DFT results

one Mg adatom on free-standing monolayer 1T-PtSe2 with one Pt vacancy | rev-vdW-DF2 on r²SCAN+rVV10 geometries (remark: not checked against measurements; may not be converged; a trap on the path costs more to leave; from below, a trap on the path costs more to leave; leaving the opening costs more; this method shows no barrier at that structure) | penetration barrier from above, relative to the landing site: -0.13 eV
HfO2 [Pca21, No. 29], nitrogen-for-oxygen substitution neighboring the hydrogen interstitial, charge +2, at a 3-fold site of O, C1 symmetry, atom: the defect's H, with 1 N as neighbours | r2SCAN | Einstein wavenumber ν̃_E in the stiffest direction with the remaining atoms held fixed: 3318 cm^-1 | Einstein wavenumber along the intermediate principal axis (all other atoms fixed): 1318 cm^-1 | ν̃_E (softest axis, all other atoms fixed): 861 cm^-1
the second intermediate in the aqueous cleavage of the Si-O bond of Si(OH)3-OHf(OH)3 (a cluster model of a silicate of Hf) by H3PO4, 3 further explicit waters, etchant at 1 mol/L, associative path; at this point: adduct | ωB97M-V/SMD//B3LYP-D4 | Wiberg bond index of the Si–O bond to the leaving group: 0.63 | partial charge on the central Si from IAO population analysis: 1.89 e | IAO charge q(O) of the leaving atom: -0.85 e
amorphous Ga-Zn oxide (Ga:Zn = 1:1), mean spectrum of 8 random O atoms, defect-free, quenched sample 7, 1 eV broadening, energy scale calibrated to ZnO's measured peak | r²SCAN with half a core hole (remark: such values missed their lab check; a learned potential made the glass) | onset energy of the oxygen K-edge NEXAFS spectrum at the 0.25 Mb level: 532.42 eV | spectral centroid E_c of the oxygen K-edge absorption in the range 528 to 548 eV: 539.04 eV | E_peak of the O K-edge absorption (single peak): 536.5 eV
a-In–Ga–Zn–O with cation ratio In:Ga:Zn = 2:3:1, Ga atom (bonded to 4 O; 3.54 Å from the defect) at an O vacancy (charge +2; the missing O was bonded to 2 Ga and 1 Zn; nearest metals Ga at 2.0 Å, Zn at 2.1 Å, Zn at 2.7 Å, Ga at 3.2 Å and Ga at 3.2 Å) | LAK on r²SCAN geometries (remark: such values missed their lab check; a learned potential made the glass; includes a lasting rearrangement of the glass) | ⁷¹Ga quadrupolar coupling constant C_Q: 19.3 MHz
InP, carbon-for-phosphorus substitution neighboring a vacancy on the phosphorus sublattice, most favourable atomic arrangement for each defect charge | HSE06 | formation energy change ΔE_form of the defect in charge state 0 for a -1.5% hydrostatic change in cell volume: -208 meV | formation energy change ΔE_form of the defect in charge state 0 for a +1.5% hydrostatic change in cell volume: 184 meV | strain-induced change in formation energy of the defect in charge state 0, most favourable orientation, (001) biaxial strain of -2%: -374 meV | strain-induced change in formation energy of the defect in charge state 0, most favourable orientation, (001) biaxial strain of +2%: 134 meV | change in defect formation energy at -1% strain under uniaxial stress along [110] for charge state 0, most favorable orientation: -130 meV | change in defect formation energy at +1% strain under uniaxial stress along [110] for charge state 0, most favorable orientation: 21 meV
reaction Ti(cyclo[CCHCHCHCHCH])(C6H6)* → Ti(C6H6)* + cyclo[CCHCHCHCHCH]* on Si-terminated TiSi(210) (axes b < c < a) | harmonic transition-state theory on rev-vdW-DF2 (remark: this method missed its lab check on barriers; the saddle has no imaginary mode on a rigid slab) | log10 of the backward rate constant in site⁻¹ s⁻¹ at 300 °C and unit coverages: 8.5
F-covered amorphous Al2O3 (7.2 F atoms/nm²), ligand transfer F* + NbCl5 → Cl* + NbFCl4, which hands Cl to a top Al atom (originally bonded to 2 O and 2 F), in-plane supercell area: 1.11 nm2 | r²SCAN+rVV10 (remark: one patch of a glass that a learned potential made; the surface is metastable, as it has a lower form) | Bader charge of the reacting Al atom at the transition state: 2.58 e | Bader charge of the reacting F atom at the transition state: -0.74 e | Bader charge of the reacting Nb atom at the transition state: 2.54 e | Bader charge of the reacting Cl atom at the transition state: -0.81 e
Ru atom inserted into amorphous SiBCN containing 8% H, net charge +1, mean of the cells | r2SCAN (remark: not checked against measurements; the glass is a bond-switching model; the guest binds to a flaw of the glass in some cells; a lower path may be missing; charge or spin leaves the guest in some cells; an electronic state is unsure) | E_m (10 Å, from lowest-energy site): 2.35 eV
BiSbTe3 [P2/m, No. 10], rhodium-for-antimony substitution, chemically ordered alloy | r²SCAN+rVV10 with HSE06 band edges (remark: this method missed its lab check) | single stable charge state of the dopant: 0.00 e
2H-MoS2 [P63/mmc, No. 194], chlorine-for-sulfur substitution neighboring a nitrogen-for-sulfur substitution, 2H polytype, at the measured lattice, charge -1, Cs symmetry, local vibrational mode: the 3rd highest of 4 | r2SCAN | fraction of the mode's kinetic energy localized on the defect's N atom: 0.85 | kinetic energy fraction of the mode localized on the larger contributor of the 2 Mo neighbors at 2.00 Å from the defect N: 0.04 | lower of the kinetic energy distribution (KED) fractions for the 2 molybdenum atoms 2.00 Å from the defect's nitrogen: 0.04 | fraction of the mode's kinetic energy on a Mo atom 1.96 Å from the defect's N atom: 0.03 | fraction of the mode's kinetic energy on a nearby Cl atom: 0.03 | angle between the c axis and the displacement of the defect N atom: 6 °
bond cleavage in HCOOH* to yield COOH* and H* on Ru(10-15) with an acetylacetonate adlayer of 1.8 ligands nm⁻², 1.69 nm² cell, acac: acetylacetonate | harmonic transition-state theory on r²SCAN+rVV10//rev-vdW-DF2 (remark: the same calculation in rev-vdW-DF2 missed its lab check on clean surfaces' barriers; any barrier to entering the layer is left out; the saddle is mainly another motion than the bond's breaking) | log10 of the reactive uptake coefficient at 300 °C, excluding site blocking by the layer: 0.0